Simulation summary

Crystal, Symmetry, Functional, Computed energy gap [eV]
ZnTi3N, R-3m, HSE06 hybrid DFT, 0.0